Computed values

Task: estimate the r²SCAN+D4 result for C14 TaFe2.
Answer: net magnetization 1.43 μB/atom